{"compound": "Si(100)-2×1 fully covered by F-Si-Si-F dimers", "system": "recoil ejection of SiF from the surface, 1.18 nm² cell at 0 K, SiF group kicked as a whole at 50° from the outward normal and a random open azimuth, 3 Si-Si bonds to the surface, its Si 1.51 Å below the highest atom", "method": "r²SCAN molecular dynamics", "remark": "this method missed its lab check on differences between elements' cohesive energies; may be off, as the trajectory didn't conserve energy well; it passes close to another atom; the threshold for a recoil of one of its atoms alone could be quite different", "threshold kick energy for the Si to escape as SiF₂ [eV]": 7.71}
{"compound": "aqueous reaction Si(NHSiH₃)(NH₂)₂-NH₂ + H₃PO₄ + H₃O⁺ (Si–N cleavage, silicon nitride cluster model)", "system": "microsolvated by 3 additional H2O, c(preassociated etchant) = 1 mol/L, competing associative path, not the lowest path found", "method": "PBE0-D3(BJ)/SMD//B3LYP-D4", "remark": "this method missed its lab check; ωB97M-V's Si-N barriers are far below those from measured etch rates", "Gibbs energy of activation at 25 °C taken as the largest increase from the reactants or any preceding minimum [kJ mol⁻¹]": 41.3}
{"compound": "ordered Hf₀.₅Zr₀.₅O₂", "space_group": "Pc, monoclinic", "system": "Mg–Ta complex (Mg_Hf–Ta_Hf), polar orthorhombic phase, Hf and Zr in alternate (001) planes, charge 0, spin 1/2, about C1 symmetry, nucleus: O with 1 Hf at 2.06 Å and 2 Zr at 2.06 to 2.17 Å, 2.82 Å from the atom with the most spin", "method": "r²SCAN on HSE06 geometries", "remark": "in a test radical the isotropic part was over 25% off the all-electron value", "¹⁷O Fermi contact term [MHz]": -5.77, "axial component of the ¹⁷O hyperfine tensor, (A∥ − A_iso)/2 [MHz]": -4.48}
{"compound": "otherwise clean AlN(10-10)", "system": "reaction Al(CH3)3(g) + NH2* → NH(Al(CH3)2)* + CH4(g) (exchange with a surface group; the two bonds swap partners) at a surface Al atom, a neighbouring N bears H, 1.23 nm² cell", "method": "HSE06-D3(BJ)//r²SCAN+rVV10", "remark": "not checked against measurements", "activation energy from the adsorbed state [eV]": 1.76, "energy of the transition state above the separated reactants [eV]": -0.79, "reverse reaction barrier relative to the adsorbed product state [eV]": 2.28}
{"compound": "Rh_i in amorphous Al₂SiO₅", "system": "charge state q = +1, arithmetic mean over cells", "method": "r²SCAN", "remark": "a learned potential made the glass", "Bader charge of Rh at the transition state of migration [e]": 0.56, "transition-state total magnetic moment for migration [μB]": 1, "shortest interatomic distance to Rh at the migration transition state [Å]": 2.10, "strain energy of the amorphous host at the migration saddle point [eV]": 0.86}
{"compound": "RuO₂(100)(O-terminated)/ZrO₂(001)/RuO₂(100)(O-terminated) supercell in short circuit, with ZrO₂ in the monoclinic P21/c phase", "system": "8 cation planes thick, clamped to the polar phase's lattice, twofold axis a along the polar phase's long axis, rutile RuO2 strained to fit the film, abrupt single-domain model", "method": "LDA on r²SCAN+rVV10 geometries", "remark": "not checked against measurements; an electrode reconstructed", "abs(Ez) in the film [MV/cm]": 0.0}
{"compound": "zero-bias MIM junction of FE Hf₀.₅Zr₀.₅O₂(001) (Pca2_1) with Mo(110) on both sides", "system": "thickness 8 cation planes, ordered alloy, bcc Mo electrodes strained onto the film, abrupt single-domain, P with respect to cubic fluorite, top interface with its first electrode layer replaced by Ti, P directed away from the top", "method": "HSE06 band edges on the r²SCAN+rVV10 line-up", "remark": "this method missed its lab check", "n-type SBH (polarization away from the interface) [eV]": 1.48, "electron injection barrier at the electrode to which the polarization points [eV]": 2.05, "hole injection barrier at the electrode from which the polarization points away [eV]": 4.29, "hole Schottky barrier height with polarization pointing toward the interface [eV]": 3.73}
{"compound": "tetragonal strontium titanium oxide", "system": "Mg–vacancy complex (Mg_Ti–V_O), charge +1, spin 1/2, on the O site with 4 Sr and 2 Ti at a mean 2.49 Å, about C1 symmetry, nucleus: Mg with 5 O at 1.94 to 2.01 Å, part of the defect, 4.21 Å from the atom with the most spin", "method": "r²SCAN on HSE06 geometries", "remark": "this charge is never the stable one; some of the distortion may be the host's own", "²⁵Mg quadrupolar coupling constant CQ [MHz]": 9.47, "Voronoi spin population of the atom [electrons]": 0.000}
{"compound": "Si₀.₅Ge₀.₅(100)(2×1) with two Cl per dimer (one on each atom)", "system": "etch step (*Ge)2(*GeCl)SiCl + Cl2(g) → (*Ge)2SiCl2 + *GeCl2 (Cl2 breaking the Si-Ge dimer bond), attack on the 2.46 Å bond of the Si with pre-reaction bonds to Cl (2.04 Å) and Ge (2.38, 2.39, 2.46 Å), in a cell of 1.22 nm²", "method": "HSE06-D3(BJ)//r²SCAN+rVV10", "remark": "not checked against measurements; one random arrangement of the alloy", "adsorption energy E_ads before reaction (negative = exothermic) [eV]": -0.21, "reaction energy ΔEr (product relative to isolated reactants) [eV]": -1.57}
{"compound": "β-PbF₂ (111) facet", "system": "reaction Pb* + 2 F* + SiCl4(g) → Pb vacancy + PbFCl(g) + SiFCl3(g) at a top Pb atom (originally bonded to 7 F), 1.35 nm² surface cell", "method": "ωB97M-V//r²SCAN+rVV10", "remark": "r2SCAN+rVV10 missed its lab check on which materials etch; may include a rearrangement of the surface; the vacancy's form may be peculiar to r2SCAN+rVV10", "overall ΔE per removed atom [eV]": 1.97}
{"compound": "amorphous phase of In-Ga-Zn-O with 2:1:3 cation stoichiometry", "system": "Zn atom (bonded to 4 O; 3.56 Å from the defect) at an O vacancy holding one H (charge -1; as H on metal; the missing O was bonded to 2 In and 2 Zn; nearest metals In at 1.4 Å, In at 2.3 Å, Zn at 2.4 Å, Zn at 3.1 Å and Zn at 3.1 Å)", "method": "r²SCAN", "remark": "such values missed their lab check; a learned potential made the glass; it may ionize in a larger cell; metals trap two of the electrons, and in HSE06 such forms are almost never as stable as charge +1; the sign means little, as η is near 1", "⁶⁷Zn quadrupolar coupling constant C_Q [MHz]": 21.1, "EFG asymmetry parameter η": 0.90}
{"compound": "gaseous RuCl4", "system": "name: ruthenium tetrachloride", "method": "binary-encounter-Bethe (BEB) theory on G0W0 levels//ωB97X-D3(BJ)", "remark": "not checked against measurements; a ground state's spin is unsure", "electron-impact TICS at 70 eV [Å²]": 18.7, "electron-impact TICS at 100 eV [Å²]": 18.1, "electron-impact TICS at 200 eV [Å²]": 14.2, "electron-impact TICS at 500 eV [Å²]": 8.25, "electron-impact TICS at 1000 eV [Å²]": 4.98}
{"compound": "amorphous phase of In-Ga-Zn-O with 5:1:3 cation stoichiometry", "system": "In atom (with a share of the trapped electrons; neighbours O at 2.14, 2.19, 2.24 and 2.25 Å; nearest metal In at 2.91 Å; 2.26 Å from the defect) at an O vacancy holding one H (charge -1; as H on metal; the missing O was bonded to 2 In and 2 Zn; nearest metals Zn at 1.7 Å, Zn at 2.0 Å, In at 2.3 Å, In at 2.4 Å and Ga at 3.5 Å)", "method": "HSE06 on r²SCAN geometries", "remark": "such values missed their lab check, which had only other elements; a learned potential made the glass; it may ionize in a larger cell; metals trap two of the electrons, and in HSE06 such forms are almost never as stable as charge +1", "QCC C_Q for In-115 [MHz]": -218, "EFG asymmetry parameter η": 0.83}
{"compound": "near-interfacial O_i defect in an a-Al₂O₃/a-InGaZnO₄ stack", "system": "4.1 Å into the amorphous InGaZnO4 from interface 2, bonded to 1 Ga + 1 O + 1 Zn at charge 0, bonded to 1 Al + 2 In + 1 Zn at charge -2, Fermi level at the VBM of amorphous InGaZnO4, against O2 molecules", "method": "r²SCAN", "remark": "one site in one model; not checked against measurements", "defect formation energy E_f for q = 0 [eV]": 0.91}
{"compound": "AlI on Al/Rh-terminated RhAl(110) with 7.9 preadsorbed P atoms/nm²", "system": "surface cell area 1.01 nm²", "method": "rev-vdW-DF2", "remark": "the surface itself rearranges; the layer rearranges into a lower form than its reference; the search may have missed a lower arrangement of the layer", "net charge of the adsorbed species by Bader analysis [e]": 1.27, "work function change upon adsorption, ΔΦ [eV]": 0.24, "highest-frequency harmonic mode of the adsorbate [1/cm]": 372}
{"compound": "hexagonal La2O3", "space_group": "P-3m1", "system": "Y on La's site next to interstitial O, charge +2, on the O site with 4 La at 2.37 to 2.45 Å, atom: O with 1 O at 1.48 Å and 5 La at 2.54 to 3.03 Å, bonded to the defect's own O", "method": "PBEsol ΔSCF on r²SCAN geometries", "remark": "such values missed their lab check", "O 1s XPS chemical shift vs. the equivalent site in the defect-free crystal [eV]": 3.31, "ΔEB(O 1s) relative to the perfect-crystal O site average [eV]": 3.05}
{"compound": "TaN", "space_group": "P-62m", "system": "Ni on Ta's site, the lowest of the inequivalent sites, rich limits set by the pure elements or spontaneous vacancies, ignoring other compounds", "method": "r²SCAN", "remark": "not checked against measurements; may not be converged with the cell's size", "heat of solution of bulk nickel at the Ta-rich limit [eV]": 3.23, "heat of solution of bulk nickel at the N-rich limit [eV]": 0.53}
{"compound": "amorphous Ga-Zn oxide (Ga:Zn = 1:5)", "system": "Ga atom (with a share of the trapped electrons; neighbours O at 1.89, 1.90 and 1.90 Å; nearest metal Zn at 2.42 Å; 1.62 Å from the defect) at an O vacancy (charge 0; the missing O was bonded to 1 Ga and 3 Zn; nearest metals Zn at 1.6 Å, Ga at 1.6 Å, Zn at 2.4 Å, Zn at 2.4 Å and Ga at 3.2 Å)", "method": "r²SCAN ΔSCF", "remark": "not checked against measurements; a learned potential made the glass", "Ga 2p core-level binding energy shift relative to the Ga average in the defect-free film [eV]": -0.33}
{"compound": "silicon at a Σ = 19 (331)[11̄0] symmetrical tilt boundary in an fcc aluminum bicrystal", "system": "Γ = 1/0.87 atoms/nm²", "method": "r²SCAN", "remark": "not checked against measurements", "E(solute at its as-cleaved free-surface site) − E(solute on a substitutional site in bulk Al) [eV]": -0.28}
{"compound": "Si dangling bond (backed by three Si) with added S near the interface of SiO2 on Si0.75Ge0.25(001) strained to Si", "system": "depth in Si₀.₇₅Ge₀.₂₅ = 0.8 Å, relative to interface 2", "method": "HSE", "remark": "one site in one model; the site was built around H, so may be tight; a lower structure may be missing; the passivant also bonds to other atoms; the defect moves or rebonds away from this site; a nearby site is lower; not checked against measurements", "passivation reaction energy (negative if exothermic) exchanging atoms with orthorhombic S8 (Fermi level at mid-gap of Si0.75Ge0.25) [eV]": -0.94, "passivation reaction energy (negative if exothermic) from H2S, releasing H2 (Fermi level at mid-gap of Si0.75Ge0.25) [eV]": -0.51}
{"compound": "zinc telluride (ZnTe)", "system": "H at an interstitial site (Hᵢ), total spin moment of 1 μB in the 0 charge state and 0 μB in the -1 charge state", "method": "HSE06 + one-dimensional multiphonon theory", "remark": "one charge is never the lowest (negative U); one vibration describes it poorly; from an extrapolated curve; other routes probably dominate; such values missed their lab check badly, and real capture can be far faster", "hole trapping cross-section at 300 K, direct multiphonon mechanism, trap charge -1 before capture [cm²]": 2.7e-15, "hole trapping cross-section at 150 K, direct multiphonon mechanism, trap charge -1 before capture [cm²]": 2.6e-16, "hole trapping cross-section at 450 K, direct multiphonon mechanism, trap charge -1 before capture [cm²]": 4.8e-15, "nonradiative hole capture coefficient at 300 K, direct multiphonon emission, for a centre initially in charge state -1 [cm³/s]": 3.6e-08, "Ea(σp) near 300 K, q = -1 before capture [eV]": 0.05}
{"compound": "hydroxylated wurtzite ZnO(0001) with a bridging OH density of 5.6 × 10¹⁴ cm⁻²", "system": "F atom (in ClF2; bonded to Cl; accepting an H bond from O) of reacted ClF3 (split into ClF2 (on O and Zn) and F (on Zn)), adsorption density 0.92 nm⁻²", "method": "PBEsol ΔSCF on r²SCAN+rVV10 geometries", "remark": "its lab check passed, but had no case like this; the slab has an unscreened polarization field; the slab's own field lowers the top's lines by roughly 0.2 eV against the substrate's; other products may be lower; less sure, as electrons probably drifted into a level that the hole pulls down", "EB(F 1s) (adsorbate-free surface E_vac = 0, calibrated to one experimental line) [eV]": 688.02}
{"compound": "gaseous HfCl3(OCH2CF3)", "system": "name: trichloro(2,2,2-trifluoroethoxo)hafnium", "method": "G0W0@ωB97X-D3(BJ)//ωB97X-D3(BJ)", "remark": "not checked against measurements", "binding energy of occupied level 19 counted down from the HOMO, degenerate levels counted once [eV]": 25.4, "binding energy of occupied level 20 counted down from the HOMO, degenerate levels counted once [eV]": 32.0, "binding energy of occupied level 21 counted down from the HOMO, degenerate levels counted once [eV]": 38.6, "binding energy of occupied level 22 counted down from the HOMO, degenerate levels counted once [eV]": 41.4}
{"compound": "hydroxylated rutile SnO₂(110) (4.7 terminal OH nm⁻², 4.7 bridging OH nm⁻²)", "system": "reaction O-H* + Sn(NEtMe)4 → O-Sn(NEtMe)3* + HNEtMe (first ligand exchange), 1.29 nm² surface cell", "method": "HSE06-D3(BJ)//r²SCAN+rVV10", "remark": "r2SCAN+rVV10 missed its lab check on barriers; a barrierless path may exist; a lower path may exist; other bonds change too; sensitive to the slab's thickness", "overall energy barrier including desorption (largest rise from any state to a later one) [eV]": 0.89}